Simulation summary

Q: What does r2SCAN+rVV10 give for Ba3AlAs3 (Cmce)?
A: The r.m.s. amplitude of vibration of barium parallel to the a axis at 298 K is 0.117 Å, the square root of the b-axis mean-square displacement of Ba at 298 K is 0.117 Å, the root mean square atomic displacement (Ba, ∥ c, 298 K) is 0.111 Å, the r.m.s. amplitude of vibration of aluminum parallel to the a axis at 298 K is 0.102 Å, the square root of the b-axis mean-square displacement of Al at 298 K is 0.101 Å and the root mean square atomic displacement (Al, ∥ c, 298 K) is 0.104 Å.